As₂Li₂PbSr (space group P3̄m1, No. 164) by HSE -> calculated density 5.582 g/cc, average distance from each atom to its closest neighbor 2.800 angstrom, a-axis length 4.508 angstrom, lattice constant c 7.752 angstrom, mean distance between the arsenic site and the 10 closest atoms 3.079 angstrom
MgNbPd₆ (space group P4/mmm, No. 123) by r²SCAN -> calculated density 10.31 g/cc, average distance from each atom to its closest neighbor 2.755 angstrom, a-axis length 3.941 angstrom, lattice constant c 7.835 angstrom, mean distance between the niobium site and the 12 closest atoms 2.758 angstrom
Ba3La2Y2O9 (space group R3) by r²SCAN -> calculated density 5.690 g/cc, average distance from each atom to its closest neighbor 2.365 angstrom, a-axis length 6.213 angstrom, lattice constant c 26.50 angstrom, average distance between Y and its 6 nearest neighbours 2.290 angstrom, average distance between La and its 6 nearest neighbours 2.446 angstrom
AsMo₃P₂ (space group P6̄m2, No. 187) by r²SCAN -> calculated density 7.853 g/cc, average distance from each atom to its closest neighbor 2.470 angstrom, a-axis length 3.267 angstrom, lattice constant c 9.717 angstrom, mean distance between the molybdenum site and the 6 closest atoms 2.486 angstrom
Hf2TiGeC4 (space group P3m1) by r²SCAN -> calculated density 7.646 g/cc, average distance from each atom to its closest neighbor 2.061 angstrom, a-axis length 3.456 angstrom, lattice constant c 11.03 angstrom, mean distance between the germanium site and the 4 closest atoms 2.078 angstrom
CaIrTi (space group P4/nmm, No. 129) by r²SCAN -> calculated density 7.005 g/cc, average distance from each atom to its closest neighbor 2.770 angstrom, a-axis length 4.274 angstrom, lattice constant c 7.273 angstrom, mean distance between the titanium site and the 4 closest atoms 2.522 angstrom
KScTe₂ (space group R3̄m, No. 166) by r²SCAN -> calculated density 4.321 g/cc, average distance from each atom to its closest neighbor 3.095 angstrom, a-axis length 4.305 angstrom, lattice constant c 24.38 angstrom, mean distance between the tellurium site and the 3 closest atoms 2.965 angstrom
AsIn₅N₂PSb (space group Cm, No. 8) by r²SCAN -> calculated density 6.009 g/cc, average distance from each atom to its closest neighbor 2.358 angstrom, a-axis length 21.24 angstrom, lattice constant b 3.981 angstrom, lattice constant c 5.615 angstrom, lattice parameter β (conventional cell) 105.0 °